Simulation summary

| compound | system | method | remark | overall barrier (without zero-point energy) [eV] |
|---|---|---|---|---|
| H diffusing outward at the Ru(10-11) surface | the most weakly bound atom of an adsorbed layer of 10.6 H atoms/nm² (7 per cell), with the others left on the surface, from its most stable site up to 2.15 Å deep to that on the surface | r2SCAN+rVV10 on rescaled rev-vdW-DF2 geometries | not checked against measurements; the saddle leads to a state with another adatom moved | 0.24 |